| Formula | Space group | System | Theory | Remark | Result |
|---|---|---|---|---|---|
| Ta4NbC5 | R-3m | - | LDA (VWN) | - | DOS within ~0.2 eV of EF 0.355 states/eV per atom |
| ordered Hf0.375Ti0.625N | P2/m, monoclinic | +2% equibiaxial strain in (001) | r²SCAN | - | longest Ti bond length in the first coordination shell 2.249 Å; lattice strain perpendicular to the (001) planes -1.376 % |
| Ga3PAs2 | Cc, monoclinic | - | GGA-PBE | - | cell volume per atom 23 Å³/atom |
| TlEuSSe | R3m, rhombohedral | - | MACE-MPA-0 (machine-learned potential) | without LO-TO splitting | maximum zone-center phonon frequency (no LO-TO splitting) 177 cm^-1 |
| ordered SbTa0.5Nb0.5Se4 | - | freestanding sheet | GGA-PBE | - | electron work function 5.1 eV |
| NiCo4Fe5 | P4/mmm, tetragonal | - | EAM (force field) | - | bulk elastic modulus 174 GPa |
| ZnPb6Se7 | R-3m, rhombohedral | +3.6% axial strain in the [0001] direction | PET-OMAD-S (machine-learned potential) | - | cell volume per atom 27 Å³/atom |
| Zn3GeO4 | Cm, monoclinic | - | r²SCAN+rVV10 | doubtful | hole eff. mass (directional harmonic avg.) 5.092 mₑ |